Computed values

Fe2MnPd [Fm-3m]; SevenNet-l3i5 (machine-learned potential); volume per atom: 12.4 Å^3/atom
tetragonal AuAlSnSe4 [I-4]; HISS; bulk elastic modulus: 36 GPa